DFT results

wurtzite-structure (B4) CoO(0001) with 5.7 bridging OH per nm², standing in for the native oxide of cobalt, tricarbonyl(trimethylenemethane)ruthenium adsorbed on a full inhibitor layer of butylphosphonic acid (bound by BuPO3H2 → PC4H10O3* + H*; 2.8 per nm²), less one molecule per cell,, slab cell with a surface area of 1.40 nm²; transition-state theory on optB88-vdW//r2SCAN+rVV10 (remark: not checked against measurements; this method nearly closes the oxide's gap; with estimated vibrations); Arrhenius E_des for intact molecular desorption at 250 °C: 1.09 eV; 150 °C rate constant for desorption as the intact molecule, as log10(k/s⁻¹): 4.6; 250 °C rate constant for desorption as the intact molecule, as log10(k/s⁻¹): 7.1; 350 °C rate constant for desorption as the intact molecule, as log10(k/s⁻¹): 8.7
bare Mo(110) slab, H2 adsorbed on a full inhibitor layer of benzenethiol (bound by PhSH → C6H5S* + ½ H2; 2.0 per nm²), slab cell with a surface area of 1.54 nm²; RPBE//r2SCAN+rVV10 (remark: r2SCAN+rVV10 missed its lab check on layers' densities and losses; includes a rearrangement of the surface); molecular adsorption energy, E(surface + molecule) − E(surface) − E(molecule): 0.13 eV